Calculated properties

WCl* dissociation into W* and Cl* on O-precovered, Si-terminated tetragonal WSi2(112) (14.5 O/nm²), 1.24 nm² surface supercell / harmonic transition-state theory on optB88-vdW//rev-vdW-DF2 (remark: the same calculation in rev-vdW-DF2 missed its lab check on clean surfaces' barriers; the surface itself rearranges; the layer rearranges into a higher form than its reference, and a lower one may exist; the layer has a lower arrangement that the search missed; the barrier may be too high, as the path starts above the reactants' lowest state; may include a further rebuilding of the surface; no saddle, and the path may rise further) / log₁₀ of the forward rate constant k_f (s⁻¹) at 200 °C: 1.9 / log₁₀ of the forward rate constant k_f (s⁻¹) at 300 °C: 3.7 / log₁₀ of the forward rate constant k_f (s⁻¹) at 400 °C: 5.0
hydroxylated wurtzite ZnO(0001), with 5.6 bridging OH per nm², N atom (in C5H13InNO; bonded to 3 C) of the adsorbed product of the step O-InMe(dmp)* + H2O → O-In(OH)(dmp)* + CH4 (earlier: InMe2(dmp) binds at O-H and loses Me as CH4; dmp = 3-dimethylaminopropyl), coverage 0.92 per nm² / HSE06 ΔSCF on r2SCAN+rVV10 geometries (remark: not checked against measurements; the slab has an unscreened polarization field; the product may have lower forms) / core-level N 1s binding-energy shift (relative to N bonded to 3 C and In in gaseous InMe2(dmp)): -2.34 eV
pristine titanium (0001) substrate, surface Ti atom (bonded to 9 Ti, and to 2 Cl and W of the adsorbate; 0.3 Å above the adsorbate-free surface's top heavy atom; one of 2 alike) beside the adsorbed product of the step WCl5 → WCl4* + Cl*, coverage = 0.84/nm2 / PBEsol ΔSCF on r2SCAN+rVV10 geometries (remark: its lab check passed, but had no case like this; the product may have lower forms) / Ti 2p3/2 binding energy (referenced to the Fermi level, calibrated to one measured line): 453.86 eV / ΔBE(Ti 2p3/2) vs. the substrate peak: 0.12 eV
polar orthorhombic HfO2 (space group Pca2_1, orthorhombic), Sr–F defect pair (Sr_Hf–F_O), charge 0, spin 1/2, on the O site with 3 Hf at a mean 2.10 Å, about C1 symmetry, nucleus: O with 1 O at 2.07 Å and 4 Hf at 2.17 to 2.33 Å, 2.07 Å from the atom with the most spin / HSE06 (remark: this charge is never the stable one; the electron may be partly the host's own) / ¹⁷O A_iso: -77.4 MHz / ¹⁷O anisotropic hfi parameter (A∥ − a)/2: -59.0 MHz / ¹⁷O nuclear quadrupole coupling e²Qq/h: -5.49 MHz / EFG asymmetry parameter η: 0.31 / Voronoi spin population of the atom: 0.356 electrons / PAW-sphere s spin population of the atom: 0.012 electrons
bare (110) surface of GaSb, etch step *GaCl + HCl(g) → *GaCl-Cl + H (on 1 Sb) (HCl splitting its H-Cl bond; once the site has reacted with 1 HCl), 1.58 nm² supercell / r2SCAN+rVV10 (remark: not checked against measurements; a higher saddle may lie on the way; the saddle covers only a later part of the step) / activation barrier relative to the adsorbed reactants: 0.34 eV / relative TS energy (separated reactants = 0): -0.30 eV
gas-phase reaction Mo(thd)3 + NH3 → Mo(NH2)(thd)2 + Hthd, thd: 2,2,6,6-tetramethyl-3,5-heptanedionato / ωB97M-V (remark: not checked against measurements; a lower saddle may have been missed; the barrier from the reactants' complex may be much higher) / apparent enthalpy barrier of the single step at 298 K, relative to infinitely separated reactants: 189.7 kJ/mol / ΔG‡ (298 K, 1 bar), one step, relative to separated reactants: 247 kJ/mol / ΔG‡ (500 K, 1 bar), one step, relative to separated reactants: 285 kJ/mol / ΔG‡ (700 K, 1 bar), one step, relative to separated reactants: 323 kJ/mol / single-step activation entropy from isolated reactants at T = 298 K, p = 1 bar: -192 J/(mol K)
amorphous In-Ga-Zn oxide (In:Ga:Zn = 3:2:1), O atom (bonded to 2 In and 1 Ga; 2.96 Å from the defect) at interstitial H (charge -1; as H on metal; nearest metals In at 1.9 Å, In at 2.2 Å, In at 2.7 Å, In at 2.8 Å and Ga at 2.9 Å) / LAK on r2SCAN geometries (remark: such values missed their lab check; a learned potential made the glass; usually not the lowest form at this charge) / NQCC C_Q for ¹⁷O: 4.52 MHz
InGaZnO4, recoiling O atom, layered, Ga/Zn-ordered structure, axes b < a < c, bonded to 3 In and 1 Zn, 182-atom cell at 0 K, kicked along [0.04 1 0.49], 31° from pointing at a bonded neighbour, on a line that passes 1.1 Å from the O atom 2.6 Å ahead, one trajectory after a recoil of 20.6 eV / PBEsol on r2SCAN geometries (remark: not checked against measurements) / stored energy of the relaxed damage: 5.50 eV
cubic ZnS, H–Al defect pair (H_i–Al_Zn), charge 0, C3v symmetry, local vibrational mode: the 3rd highest of 5, 2-fold degenerate / PBEsol at r2SCAN's lattice / harmonic vibrational frequency (64-site supercell, single k-point): 406 1/cm
bare Si(100), with buckled dimers (p(2×2)), one impact of a neutral 25 eV Xe atom, incident along the normal, aimed at a point 0.1 Å from the highest Si atom, on a line that passes 0.10 Å from Si at the top and 1.82 Å from Si 1.4 Å below the top, slab at 0 K, depths below the host's highest atom, negative above it / r2SCAN molecular dynamics (remark: the slab is thin for this impact; one trajectory, not a mean) / projectile depth in the 1.3 fs snapshot: -4.17 Å / projectile depth in the 11.6 fs snapshot: -3.55 Å / projectile depth in the 22.4 fs snapshot: -2.90 Å / projectile depth in the 33.4 fs snapshot: -2.25 Å / projectile depth in the 45.1 fs snapshot: -1.61 Å / projectile depth in the 47.6 fs snapshot: -1.48 Å
O vacancy near the interface of SiO2 on Si0.25Ge0.75(001) at its own lattice constant, in a-SiO2, 4.0 Å from interface 1, site bonded to 2 Si, E_F at the Si0.25Ge0.75 VBM, referenced to molecular O2 / HISS (remark: one site in one model; not checked against measurements) / E_form(q = +1): 8.54 eV / E_form(q = 0): 5.93 eV
c-BN, antisite B on the N sublattice (B_N), charge 0, spin 1, about Cs symmetry, nucleus: B with 4 B at 1.59 to 1.74 Å, part of the defect and with the most spin / r2SCAN on HSE06 geometries (remark: the ground state is unsure; in a test radical the isotropic part was over 25% off the all-electron value) / a_iso(¹¹B): 16.9 MHz / ¹¹B anisotropic hyperfine constant b (A∥ = a + 2b): -17.6 MHz